Computed values

In5P2As3 (Cm), Se substituting for P (site 2 of 2), 1 in 6 | PET-OMAD-S (machine-learned potential) | substitution energy: -0.47 eV
hcp Ni(0001) surface, d_slab = 12.1 Å | PBEsol | DOS within ~0.2 eV of EF: 1.977 states/eV per atom | spin polarization around the Fermi energy: -83.18 % | largest atomic spin magnetic moment: 0.718 μB
SiO2 (C2), silver replacing silicon (site 2 of 4), Ag doping level: 25% | PBE | average nearest-neighbor distance at the 4-coordinate dopant site: 1.987 Å | per-atom volume change ΔV/V0: -3.305 %
PbI2, sheet | PBEsol | electron affinity χ: 3.87 eV
Ta2NbN3 (P-62c), neutral tantalum-on-niobium antisite, 36-atom supercell, referenced to the pure elements | r2SCAN (remark: doubtful: it includes the strain energy of another functional's geometry) | defect formation enthalpy ΔHf: -0.05 eV
Zn2SSe (R3m), (11-20) surface, 4.0 Å film | PBE | VBM depth below vacuum: 5.98 eV
Sn3In (Pm-3m), neutral indium vacancy, cell size N_atoms = 32 | PBE | average outward breathing displacement of the defect's nearest neighbours: -0.044 Å | largest displacement magnitude among host-lattice atoms: 0.044 Å
CoFe, (110) slab, thickness ~10 Å, Pt replacing the outermost Fe atoms | PBEsol | magnetic moment: 1.74 μ_B/atom